Simulation summary

| crystal | symmetry | system | method | remark | result | lab value |
|---|---|---|---|---|---|---|
| Au4Si | I-42m | -1.5% uniaxial strain along [110] | r²SCAN | - | calculated band gap 0.00 eV | - |
| Tl2PdO2 | Cmc21 | - | r²SCAN | without LO-TO splitting | top optical phonon 513 cm⁻¹ | - |
| RhGe2 | Fm-3m | - | WC | without LO-TO splitting | top optical phonon 182 cm⁻¹ | - |
| TiVSi | P4/nmm | - | HSE | - | energy of formation -0.79 eV per atom | - |
| PdMg5 | P-62m | - | r²SCAN | - | resistivity from phonons at 300 K (in the basal plane) 6.769 μΩ cm; resistivity from phonons at 300 K (along c) 6.117 μΩ cm; electron-phonon coupling constant λ 0.266; electrons' mean free path at 300 K 17.35 nm | - |
| Mo2CoB2 | Immm | -0.5% biaxial strain in the (001) plane | PET-OMAD-S (machine-learned potential) | - | volume 9.9 Å³ per atom | - |
| KRbNa2S2 | P4mm | - | MS2 | - | energy of formation -1.20 eV per atom | - |
| La2Cu2GeSn | P3m1 | on the lattice of Y2Cu2GeSn | r²SCAN | - | mean distance to the nearest neighbour 2.700 Å; mean distance from the La site to its 14 nearest neighbours 3.196 Å | - |
| Co2PtPd | P4/mmm | - | r2SCAN+rVV10 | - | density of states within about 0.2 eV of the Fermi level 0.777 states/eV per atom; mean Fermi velocity 3.892 10⁵ m/s; spin polarisation near the Fermi level -62.50 %; largest spin moment on one atom 2.198 μB | - |
| AgCu2AsSe4 | I-42m | - | HSE | - | volume 23.0 Å³ per atom | - |
| InBiO2 | P63/mmc | -3.6% biaxial strain in the (11-20) plane | HSE | - | volume 16.0 Å³ per atom | - |
| MnInAl | P42/mmc | - | PBEsol+DMFT | not the ground state | largest lasting moment of a d shell in the paramagnet 1.789 μB; largest instantaneous moment of a d shell 2.545 μB; mass enhancement of the quasiparticles 4.055 | - |
| TaZrCrRu | P4mm | - | MACE-MPA-0 (machine-learned potential) | - | energy of formation -0.24 eV per atom | - |
| stannite Cu2CdSnS4 | I-42m | at 6 GPa | GGA-PBEsol | - | lowest optical phonon at the zone centre (negative if imaginary) 44.53 cm⁻¹ | - |
| Rb2SiP2 | Ibam | - | MACE-MPA-0 (machine-learned potential) | - | lowest optical phonon at the zone centre (negative if imaginary) 62.54 cm⁻¹ | - |
| Cs2KIrBr6 | Fm-3m | - | MS-PBEl | - | calculated band gap 1.86 eV | - |
| Pt2AuIn | P4/mmm | - | GGA-PBEsol | - | volume 16.4 Å³ per atom | - |
| Sr2K2NiO2Se2 | I4/mmm | - | r²SCAN | doubtful | volume 21.1 Å³ per atom | - |
| K2NiF4-type Rb2MgF4 | - | - | r²SCAN | - | density 3.999 g/cm³; mean distance to the nearest neighbour 2.244 Å; lattice constant a 4.043 Å; lattice constant c 13.78 Å; mean distance from the Mg site to its 6 nearest neighbours 2.011 Å | a = 4.055, c = 13.79 Å (K2NiF4 type) |
| TaTiCN | P-6m2 | on the lattice of TaWCN | PBEsol+SOC | - | density of states within about 0.2 eV of the Fermi level 0.770 states/eV per atom | - |
| TaAl | P-6m2 | - | MACE-MPA-0 (machine-learned potential) | - | volume 16.9 Å³ per atom | - |
| CaNa2SiSTe3 | Cm | - | r²SCAN | - | lowest optical phonon at the zone centre (negative if imaginary) 47.81 cm⁻¹; mean electronic relative permittivity 5.696; long-wavelength refractive index (mean over directions) 2.386 | - |
| ordered Ta0.5Nb0.5W | C2/m | on the lattice of TaW2Mo | HISS | - | calculated band gap 0.00 eV | - |
| ordered Sc0.2Ga0.8N | I4/m | - | HSE | - | calculated smallest direct gap 3.240 eV | - |